First-principles data

DFT-PBEsol run on C3GeSi12 (space group Cm), N atom occupying a C lattice site (site 1 of 3), substituted fraction x = 1/6 finished: a = 24.02 Å, b-axis length = 3.552 Å, lattice constant c = 6.167 Å, lattice volume change on a per-atom basis = 0.607 %